{"compound": "Cs₃Ga₂AlTe₆(110) slab", "space_group": "I4/mcm, tetragonal", "method": "r2SCAN+rVV10", "ΔE_ads(H₂O) with the XC functional of this run [eV]": -0.83}
{"compound": "β-MgMoO₄(110) slab", "method": "r2SCAN+rVV10", "ΔE_ads(H₂O) with the XC functional of this run [eV]": -0.75}
{"compound": "TlBa₂ReO₆(001) slab", "space_group": "P2₁/c, monoclinic", "method": "DFT-r2SCAN", "ΔE_ads(H₂O) with the XC functional of this run [eV]": -0.85}